clean rutile TiO2(110), ordered monolayer of the alcohol C12H26O (R-OH → RO* + H*, R = dodecyl, H* on a surface anion), packing density 2.61 molecules/nm², 1 per supercell; optB88-vdW on rev-vdW-DF2 geometries (remark: not checked against measurements; sensitive to the slab's thickness); average reaction energy per adsorbate (uncoated surface and gas as reference, negative = favourable): -2.51 eV
unmodified NiAl (110) surface, ordered monolayer of the carboxylic acid C3H6O2 (R-COOH → RCOO* + ½ H2, R = ethyl), packing density 4.33 molecules/nm², 1 per supercell; rev-vdW-DF2 (remark: not checked against measurements); average reaction energy per adsorbate (uncoated surface and gas as reference, negative = favourable): -1.63 eV; area-normalized reaction energy with respect to the uncoated substrate and the vapor (negative values favorable): -7.1 eV/nm²; substrate workfunction (WF) before SAM deposition: 4.96 eV
bare GaN(10-10), ordered monolayer of the thiol C11H22S (R-SH → RS* + H*, R = undec-10-enyl, H* on a surface anion), 2.43 molecules per nm², 2 per cell; optB88-vdW on rev-vdW-DF2 geometries (remark: not checked against measurements); average reaction energy per adsorbate (uncoated surface and gas as reference, negative = favourable): -3.85 eV
hydroxylated rutile SnO2(110), with 4.7 terminal OH and 4.7 bridging OH per nm², ordered monolayer of the aminosilane C12H29NSi (O-H* + R-SiMe2(NMe2) → O-SiMe2R* + HNMe2, R = octyl), packing density 2.33 molecules/nm², 1 per supercell; r²SCAN+rVV10 on rev-vdW-DF2 geometries (remark: not checked against measurements; sensitive to the slab's thickness); average reaction energy per adsorbate (uncoated surface and gas as reference, negative = favourable): -1.21 eV